With rev-vdW-DF2//r²SCAN+rVV10, we obtain for the clean Mo(110) surface after uptake of 4.8 F atoms/nm² (simulation cell with a 0.84 nm² cross-section parallel to the surface) (remark: r2SCAN+rVV10 missed its lab check on level shifts) an E_vac − EF of 4.88 eV and a change in surface work function compared with the surface before modification of 0.10 eV.
With r²SCAN+rVV10, we obtain for pseudomorphic Mo on monolayer WS2 (3 monolayers) a work function, φ of 4.21 eV, a shortest interfacial bond length to substrate S of 2.39 angstrom, a Bader partial charge per atom in the first layer of 0.42 e, a magnitude of the Hirshfeld spin moment per top-layer atom of 0.00 Bohr magnetons and a surface d-band center vs. EF, top layer of 0.09 eV.
With r²SCAN+rVV10, we obtain for epitaxial Zn strained to the in-plane lattice of Rh(111) (1 ML coverage) (remark: the slab's magnetism may be an artefact) a work function, φ of 4.62 eV, a shortest interfacial bond length to substrate Rh of 2.62 angstrom, a Bader partial charge per atom in the first layer of 0.17 e and a magnitude of the Hirshfeld spin moment per top-layer atom of 0.00 Bohr magnetons.
With rev-vdW-DF2, we obtain for a layer of Cl adatoms on RuSi(110) (CsCl structure, mixed Ru+Si termination) (0.97 nm² of surface per periodic cell) a φ (coverage 1.0 nm⁻²) of 5.36 eV, a mean net charge per adsorbate from Bader analysis, coverage 1.0 per nm² of -0.49 e, a φ (coverage 3.1 nm⁻²) of 5.27 eV, a mean net charge per adsorbate from Bader analysis, coverage 3.1 per nm² of -0.52 e, a φ (coverage 4.1 nm⁻²) of 5.19 eV and a mean net charge per adsorbate from Bader analysis, coverage 4.1 per nm² of -0.53 e.
Calculations on the clean Cu(111) surface after uptake of 9.1 Cl atoms/nm² (simulation cell with a 0.66 nm² cross-section parallel to the surface) with rev-vdW-DF2//r²SCAN+rVV10 (remark: r2SCAN+rVV10 missed its lab check on level shifts) yield an E_vac − EF of 6.00 eV and a change in surface work function compared with the surface before modification of 0.94 eV.
Calculations on pseudomorphic Pd on Re(0001) (1 monolayer) with r²SCAN+rVV10 yield a work function, φ of 4.62 eV, a shortest interfacial bond length to substrate Re of 2.71 angstrom, a Bader partial charge per atom in the first layer of -0.21 e, a magnitude of the Hirshfeld spin moment per top-layer atom of 0.00 Bohr magnetons and a surface d-band center vs. EF, top layer of -2.52 eV.
Calculations on CHC on W(110) (1.14 nm² of surface per periodic cell) with rev-vdW-DF2 yield a φ (coverage 3.5 nm⁻²) of 4.50 eV, a mean net charge per adsorbate from Bader analysis, coverage 3.5 per nm² of -1.45 e, a φ (coverage 4.4 nm⁻²) of 4.49 eV, a mean net charge per adsorbate from Bader analysis, coverage 4.4 per nm² of -1.41 e, a φ (coverage 5.3 nm⁻²) of 4.39 eV and a mean net charge per adsorbate from Bader analysis, coverage 5.3 per nm² of -1.38 e.
Calculations on an OH overlayer on the Al-terminated (110) face of γ-TiAl (1.37 nm² of surface per periodic cell) with rev-vdW-DF2 (remark: the surface itself rearranges) yield a φ (coverage 15.3 nm⁻²) of 2.65 eV, a mean net charge per adsorbate from Bader analysis, coverage 15.3 per nm² of -0.89 e, a φ (coverage 17.5 nm⁻²) of 2.31 eV, a mean net charge per adsorbate from Bader analysis, coverage 17.5 per nm² of -0.88 e, a φ (coverage 18.3 nm⁻²) of 2.33 eV and a mean net charge per adsorbate from Bader analysis, coverage 18.3 per nm² of -0.90 e.
With rev-vdW-DF2, we obtain for an adlayer of SiCl on Si-terminated tetragonal MoSi2(112) (1.24 nm² cell) (remark: the surface itself rearranges; may be far too high, as forms that rebuild the surface were set aside) a φ (coverage 4.8 nm⁻²) of 5.35 eV, a mean net charge per adsorbate from Bader analysis, coverage 4.8 per nm² of -0.05 e, a φ (coverage 6.5 nm⁻²) of 5.48 eV and a mean net charge per adsorbate from Bader analysis, coverage 6.5 per nm² of -0.07 e.
With rev-vdW-DF2//r²SCAN+rVV10, we obtain for the clean Pt(111) surface after uptake of 11.2 O atoms/nm² (simulation cell with a 0.80 nm² cross-section parallel to the surface) (remark: a rebuilt layer, which a real surface needn't reach; r2SCAN+rVV10 missed its lab check on level shifts; r2SCAN+rVV10's magnetism here may be an artefact) an E_vac − EF of 6.47 eV and a change in surface work function compared with the surface before modification of 0.54 eV.
Calculations on a substrate-free layer, 0.71 nm thick, parallel to the (111) plane of Ag (Fm-3m, no. 225) (thickness of 3 atomic planes) with PBEsol on rescaled r²SCAN geometries (remark: this method missed its lab check on elements' work functions) yield an electron work function of 4.64 eV.
With PBEsol on rescaled r²SCAN geometries, we obtain for a suspended 1.54 nm diameter [2-1-10]-oriented nanowire of CW (P-6m2, no. 187) (52 atoms/cell, cell formula W26C26) (remark: this method missed its lab check on elements' work functions) an electron work function of 4.78 eV.
Calculations on an adlayer of atomic Pt on Si-terminated PtSi(011) (axes b < a < c) (1.58 nm² of surface per periodic cell) with rev-vdW-DF2 (remark: the surface itself rearranges; may be far too high, as forms that rebuild the surface were set aside) yield a φ (coverage 17.7 nm⁻²) of 5.58 eV and a mean net charge per adsorbate from Bader analysis, coverage 17.7 per nm² of -0.28 e.
With rev-vdW-DF2, we obtain for an adlayer of CH2CHCH2 on Si-terminated NiSi2(111) (1.15 nm² cell) (remark: the surface itself rearranges) a φ (coverage 2.6 nm⁻²) of 4.12 eV, a mean net charge per adsorbate from Bader analysis, coverage 2.6 per nm² of -1.25 e, a φ (coverage 3.5 nm⁻²) of 3.96 eV, a mean net charge per adsorbate from Bader analysis, coverage 3.5 per nm² of -1.36 e, a φ (coverage 4.3 nm⁻²) of 3.90 eV and a mean net charge per adsorbate from Bader analysis, coverage 4.3 per nm² of -1.21 e.
Calculations on CH3C adsorbed on Al/Rh-terminated RhAl(110) (1.01 nm² of surface per periodic cell) with rev-vdW-DF2 (remark: at best metastable in rev-vdW-DF2; a forced packing, past saturation) yield a φ (coverage 11.9 nm⁻²) of 3.06 eV and a mean net charge per adsorbate from Bader analysis, coverage 11.9 per nm² of -0.81 e.
Calculations on an adlayer of HfCp on Hf/N-terminated HfN(100) (1.03 nm² of surface per periodic cell) with rev-vdW-DF2 (remark: lies above a mixture of thinner and denser layers in rev-vdW-DF2) yield a φ (coverage 1.9 nm⁻²) of 3.38 eV, a mean net charge per adsorbate from Bader analysis, coverage 1.9 per nm² of 0.22 e, a φ (coverage 2.9 nm⁻²) of 3.42 eV and a mean net charge per adsorbate from Bader analysis, coverage 2.9 per nm² of 0.21 e.
Calculations on a SiH3 overlayer on the Si-terminated (011) face of IrSi (b < a < c axis setting) (1.57 nm² of surface per periodic cell) with rev-vdW-DF2 yield a φ (coverage 2.5 nm⁻²) of 4.58 eV, a mean net charge per adsorbate from Bader analysis, coverage 2.5 per nm² of 0.44 e, a φ (coverage 3.8 nm⁻²) of 4.43 eV, a mean net charge per adsorbate from Bader analysis, coverage 3.8 per nm² of 0.42 e, a φ (coverage 5.1 nm⁻²) of 4.29 eV and a mean net charge per adsorbate from Bader analysis, coverage 5.1 per nm² of 0.23 e.
With rev-vdW-DF2, we obtain for an overlayer of CO on the TiSi2(131) slab terminated by both Si and Ti atoms (Strukturbericht C54, bulk axes a < b < c) (1.11 nm² of surface per periodic cell) a φ (coverage 0.9 nm⁻²) of 4.69 eV, a mean net charge per adsorbate from Bader analysis, coverage 0.9 per nm² of -1.08 e, a φ (coverage 3.6 nm⁻²) of 5.33 eV, a mean net charge per adsorbate from Bader analysis, coverage 3.6 per nm² of -1.00 e, a φ (coverage 5.4 nm⁻²) of 5.58 eV and a mean net charge per adsorbate from Bader analysis, coverage 5.4 per nm² of -0.35 e.
Calculations on Cp-covered Al-terminated Al3Ti(110) (1.87 nm² of surface per periodic cell) with rev-vdW-DF2 yield a φ (coverage 0.5 nm⁻²) of 4.25 eV, a mean net charge per adsorbate from Bader analysis, coverage 0.5 per nm² of -0.75 e, a φ (coverage 1.1 nm⁻²) of 4.22 eV, a mean net charge per adsorbate from Bader analysis, coverage 1.1 per nm² of -0.75 e, a φ (coverage 1.6 nm⁻²) of 4.22 eV and a mean net charge per adsorbate from Bader analysis, coverage 1.6 per nm² of -0.76 e.
With rev-vdW-DF2//r²SCAN+rVV10, we obtain for initially bare cubic TaN(100), after adsorbing 20.8 Cl per nm² (0.77 nm² cell) (remark: a rebuilt layer, which a real surface needn't reach; r2SCAN+rVV10's magnetism here may be an artefact; the slab may be too thin; the starting surface has a lower form) an E_vac − EF of 5.94 eV and a change in surface work function compared with the surface before modification of 2.43 eV.
With r²SCAN+rVV10, we obtain for one Zr atom on free-standing graphene with a divacancy whose 4 rim atoms are replaced by O (where it lands, in a periodic sheet of 70 atoms) a WF, atom side of 4.05 eV.
With PBEsol on rescaled r²SCAN geometries, we obtain for a substrate-free layer, 3.1 nm thick, parallel to the (100) plane of CoSi2 (Fm-3m, no. 225) (23-atomic-layer slab with two Si-terminated surfaces) (remark: this method missed its lab check on elements' work functions) an electron work function of 4.79 eV.
With rev-vdW-DF2, we obtain for CN adsorbed on Ni-terminated δ-Ni2Si(100) (axes b < a < c) (1.05 nm² of surface per periodic cell) (remark: the surface itself rearranges; at best metastable in rev-vdW-DF2; may be far too high, as forms that rebuild the surface were set aside) a φ (coverage 11.5 nm⁻²) of 8.25 eV and a mean net charge per adsorbate from Bader analysis, coverage 11.5 per nm² of -0.94 e.
Calculations on C2H5 adlayer on the Al-terminated θ-CuAl2(001) surface (1.46 nm² of surface per periodic cell) with rev-vdW-DF2 (remark: the surface itself rearranges) yield a φ (coverage 6.2 nm⁻²) of 4.26 eV, a mean net charge per adsorbate from Bader analysis, coverage 6.2 per nm² of -0.68 e, a φ (coverage 8.2 nm⁻²) of 4.22 eV, a mean net charge per adsorbate from Bader analysis, coverage 8.2 per nm² of -0.68 e, a φ (coverage 8.9 nm⁻²) of 4.14 eV and a mean net charge per adsorbate from Bader analysis, coverage 8.9 per nm² of -0.68 e.
Calculations on Ti grown pseudomorphically on clean θ-TaN(0001) with Ta termination (3-layer film) with r²SCAN+rVV10 (remark: the slab's magnetism may be an artefact) yield a work function, φ of 4.11 eV, a shortest interfacial bond length to substrate Ta of 2.96 angstrom, a magnitude of the Hirshfeld spin moment per top-layer atom of 1.50 Bohr magnetons and a surface d-band center vs. EF, top layer of 1.19 eV.
Calculations on an adlayer of atomic Zn on Ni(111) (0.85 nm² cell) with rev-vdW-DF2 yield a φ (coverage 16.5 nm⁻²) of 4.75 eV, a mean net charge per adsorbate from Bader analysis, coverage 16.5 per nm² of 0.09 e, a φ (coverage 18.9 nm⁻²) of 4.72 eV and a mean net charge per adsorbate from Bader analysis, coverage 18.9 per nm² of 0.08 e.
With r²SCAN+rVV10, we obtain for epitaxial Os strained to the in-plane lattice of Zn(0001) (2-layer film) a work function, φ of 5.31 eV, a shortest interfacial bond length to substrate Zn of 2.75 angstrom, a Bader partial charge per atom in the first layer of -0.08 e, a magnitude of the Hirshfeld spin moment per top-layer atom of 0.00 Bohr magnetons and a surface d-band center vs. EF, top layer of -2.08 eV.
With r²SCAN+rVV10, we obtain for epitaxial Co strained to the in-plane lattice of Pt(100) (2-layer film) (remark: the program warned about an electronic state) a work function, φ of 4.05 eV, a shortest interfacial bond length to substrate Pt of 2.63 angstrom, a Bader partial charge per atom in the first layer of 0.24 e, a magnitude of the Hirshfeld spin moment per top-layer atom of 2.10 Bohr magnetons and a surface d-band center vs. EF, top layer of -1.87 eV.
Calculations on epitaxial Re strained to the in-plane lattice of Pt(100) (1 ML coverage) with r²SCAN+rVV10 yield a work function, φ of 5.53 eV, a shortest interfacial bond length to substrate Pt of 2.65 angstrom, a Bader partial charge per atom in the first layer of 0.33 e, a magnitude of the Hirshfeld spin moment per top-layer atom of 0.00 Bohr magnetons and a surface d-band center vs. EF, top layer of -0.95 eV.
Calculations on a substrate-free layer, 1.33 nm thick, parallel to the (100) plane of Rh (Fm-3m, no. 225) (thickness of 7 atomic planes) with r²SCAN (remark: this method missed its lab check on elements' work functions) yield an electron work function of 5.08 eV.
Calculations on the clean Al(111) surface after uptake of 14.5 H atoms/nm² (simulation cell with a 0.83 nm² cross-section parallel to the surface) with r²SCAN+rVV10 (remark: a rebuilt layer, which a real surface needn't reach; this method missed its lab check on level shifts) yield an E_vac − EF of 4.38 eV and a change in surface work function compared with the surface before modification of 0.19 eV.
With rev-vdW-DF2, we obtain for an adlayer of PF3 on Al/Ru-terminated RuAl(110) (1.01 nm² cell) a φ (coverage 1.0 nm⁻²) of 5.29 eV, a mean net charge per adsorbate from Bader analysis, coverage 1.0 per nm² of -0.14 e, a φ (coverage 2.0 nm⁻²) of 5.53 eV, a mean net charge per adsorbate from Bader analysis, coverage 2.0 per nm² of -0.11 e, a φ (coverage 3.0 nm⁻²) of 5.73 eV and a mean net charge per adsorbate from Bader analysis, coverage 3.0 per nm² of -0.11 e.